{"compound": "gaseous SnBr3", "method": "PBE0-D3(BJ)", "dipole moment [D]": 1.57, "HOMO energy [eV]": -7.34, "calculated HOMO-LUMO gap [eV]": 2.39, "zero-point energy [kJ/mol]": 5.6, "standard entropy at 298 K [J/(mol K)]": 377, "harmonic wavenumber of the strongest infrared band [cm-1]": 257}
{"compound": "gaseous CH3OO", "system": "name: methylperoxyl radical", "method": "ωB97M-V without VV10//ωB97X-D3(BJ)", "dipole moment [D]": 2.75}
{"compound": "gaseous AlMe2(NHMe)", "method": "PBE0-D3(BJ)", "dipole moment [D]": 0.45, "HOMO energy [eV]": -6.54, "calculated HOMO-LUMO gap [eV]": 6.16, "zero-point energy [kJ/mol]": 329.1, "standard entropy at 298 K [J/(mol K)]": 389, "harmonic wavenumber of the strongest infrared band [cm-1]": 785}
{"compound": "gaseous Si(OSiH3)3(cyclo[CHCHCHCHCH])", "method": "ωB97X-D3(BJ)", "dipole moment [D]": 0.71}
{"compound": "gaseous SiH3N(CH3)2", "method": "PBE0-D3(BJ)", "dipole moment [D]": 0.99, "HOMO energy [eV]": -6.41, "calculated HOMO-LUMO gap [eV]": 6.18, "zero-point energy [kJ/mol]": 281.1, "standard entropy at 298 K [J/(mol K)]": 327}
{"compound": "gaseous Ru(allyl)2(cod)", "system": "cod: 1,5-cyclooctadiene", "method": "PBE0-D3(BJ)", "dipole moment [D]": 0.20, "HOMO energy [eV]": -6.08, "calculated HOMO-LUMO gap [eV]": 5.86, "zero-point energy [kJ/mol]": 861.6, "standard entropy at 298 K [J/(mol K)]": 477, "harmonic wavenumber of the strongest infrared band [cm-1]": 3009}
{"compound": "gaseous ZrHCl", "system": "name: chlorohydridozirconium", "method": "ωB97M-V without VV10//ωB97X-D3(BJ)", "dipole moment [D]": 2.94}
{"compound": "gaseous InCl2Br", "method": "PBE0-D3(BJ)", "dipole moment [D]": 0.53, "HOMO energy [eV]": -8.96, "calculated HOMO-LUMO gap [eV]": 6.02, "zero-point energy [kJ/mol]": 7.6, "standard entropy at 298 K [J/(mol K)]": 355, "harmonic wavenumber of the strongest infrared band [cm-1]": 392}
{"compound": "gaseous ZnH(SiMe3)", "method": "PBE0-D3(BJ)", "dipole moment [D]": 0.99, "HOMO energy [eV]": -6.54, "calculated HOMO-LUMO gap [eV]": 5.65, "zero-point energy [kJ/mol]": 307.9, "standard entropy at 298 K [J/(mol K)]": 386, "harmonic wavenumber of the strongest infrared band [cm-1]": 1855}
{"compound": "gaseous Fe(CO)5", "system": "name: pentacarbonyliron", "method": "ωB97M-V without VV10//ωB97X-D3(BJ)", "dipole moment [D]": 0.00}
{"compound": "gaseous P(vinyl)2", "system": "name: divinylphosphorus", "method": "ωB97M-V without VV10//ωB97X-D3(BJ)", "dipole moment [D]": 1.11}
{"compound": "gaseous MnCl(CO)5", "system": "name: pentacarbonylchloromanganese", "method": "ωB97M-V without VV10//ωB97X-D3(BJ)", "dipole moment [D]": 3.71}
{"compound": "gaseous GaCl2(NEt2)", "system": "name: dichloro(diethylamido)gallium", "method": "ωB97M-V without VV10//ωB97X-D3(BJ)", "dipole moment [D]": 2.85}
{"compound": "gaseous [ZnH(SMe)]2", "method": "PBE0-D3(BJ)", "dipole moment [D]": 0.82, "HOMO energy [eV]": -7.06, "calculated HOMO-LUMO gap [eV]": 5.77, "zero-point energy [kJ/mol]": 239.9, "standard entropy at 298 K [J/(mol K)]": 451, "harmonic wavenumber of the strongest infrared band [cm-1]": 1911}
{"compound": "free pair of neutral zinc and thallium atoms", "system": "lowest state found, positive when the dipole vector (− to +) points toward Tl", "method": "scalar-relativistic r2SCAN", "dipole moment (2.4 Å apart) [D]": 0.16, "dipole moment (2.6 Å apart) [D]": 0.18}
{"compound": "gaseous GaEt3", "method": "PBE0-D3(BJ)", "dipole moment [D]": 0.02, "HOMO energy [eV]": -6.82, "calculated HOMO-LUMO gap [eV]": 6.27, "zero-point energy [kJ/mol]": 507.6, "standard entropy at 298 K [J/(mol K)]": 442, "harmonic wavenumber of the strongest infrared band [cm-1]": 3028}
{"compound": "gaseous Ru(CO)3", "system": "name: tricarbonylruthenium", "method": "ωB97M-V without VV10//ωB97X-D3(BJ)", "dipole moment [D]": 2.71}
{"compound": "free pair of neutral sulfur and yttrium atoms", "system": "lowest state found, positive when the dipole vector (− to +) points toward Y", "method": "scalar-relativistic r2SCAN", "dipole moment (1.8 Å apart) [D]": 3.25, "dipole moment (2 Å apart) [D]": 4.54}
{"compound": "gaseous Ga(SH)3", "method": "PBE0-D3(BJ)", "dipole moment [D]": 0.01, "HOMO energy [eV]": -7.72, "calculated HOMO-LUMO gap [eV]": 6.54, "zero-point energy [kJ/mol]": 74.5, "standard entropy at 298 K [J/(mol K)]": 362, "harmonic wavenumber of the strongest infrared band [cm-1]": 432}
{"compound": "gaseous Si3NH9 (SMILES [SiH3]N([SiH3])[SiH3])", "system": "from the crystal with space group P-1, 2 formula units per primitive cell", "method": "rev-vdW-DF2", "dipole moment [D]": 0.00, "lowest harmonic wavenumber [cm-1]": 79, "mean Si-N bond length [Å]": 1.745}
{"compound": "gaseous Ti2(C4H10Se2)Cl8 (C4H10Se2 has SMILES CC[Se][Se]CC)", "system": "from the crystal with space group P3121, 3 formula units per primitive cell", "method": "rev-vdW-DF2", "dipole moment [D]": 8.00, "lowest harmonic wavenumber [cm-1]": 21, "mean Ti-Cl bond length [Å]": 2.321, "mean Ti-Se bond length [Å]": 2.878}
{"compound": "free pair of neutral carbon and manganese atoms", "system": "lowest state found, positive when the dipole vector (− to +) points toward Mn", "method": "scalar-relativistic r2SCAN", "dipole moment (0.8 Å apart) [D]": 0.57, "dipole moment (0.9 Å apart) [D]": -1.23, "dipole moment (1 Å apart) [D]": -0.58, "dipole moment (1.1 Å apart) [D]": 0.15, "dipole moment (1.2 Å apart) [D]": 0.87, "dipole moment (1.3 Å apart) [D]": 1.52}
{"compound": "gaseous Hhfac", "system": "Hhfac: hexafluoroacetylacetone (enol), hfac: hexafluoroacetylacetonate", "method": "ωB97X-D3(BJ)", "dipole moment [D]": 0.63}
{"compound": "gaseous W(C2Me2)(CO)4", "system": "name: (2-butyne)tetracarbonyltungsten", "method": "ωB97M-V without VV10//ωB97X-D3(BJ)", "dipole moment [D]": 3.53}